At the HSE06 level, Ta2MoTe6 (Cm) shows a computed energy band gap of 0.00 eV. At the r²SCAN+U level, Li2Cu2TeO6 (C2/m) shows a computed energy band gap of 2.28 eV. According to r²SCAN+U, Cu2Co3Mn3O16 (Cm) has a computed energy band gap of 0.30 eV. At the r2SCAN level, HfAuAl2 (P4/mmm) shows a computed energy band gap of 0.00 eV. At the HSE06 level, Cs4KNaSb2 (P-6m2) shows a computed energy band gap of 0.82 eV. According to HSE06, PuBr3·6H2O (P2/c) has a computed energy band gap of 3.57 eV. At the HSE06 level, Tl2AlCr2Se6 (C2/m) shows a computed energy band gap of 0.00 eV. According to HSE06, Cs3PrAc2Se6 (C2/m) (remark: 4f levels left out) has a computed energy band gap of 2.99 eV.